Computed values

Q: What does a learned potential, quasi-harmonic to first order, on a structure that the potential relaxed and DFT didn't give for tetragonal Lu2BiO2 (space group #139)?
A: The direction-averaged linear CTE at 300 K (MLIP) is 11.7 10⁻⁶/K, the mean linear thermal expansion coefficient from 300 to 1000 K predicted by a machine-learning potential is 12.4 10⁻⁶/K, the average Grüneisen parameter at 300 K from a machine-learning potential is 1.48, the thermal pressure coefficient αK_T at 300 K (MLIP) is 2.78 MPa/K, the linear thermal expansion coefficient along the a axis at 300 K from a machine-learning potential is 11.5 10⁻⁶/K and the linear thermal expansivity parallel to b at T = 300 K (machine-learned force field) is 11.5 10⁻⁶/K.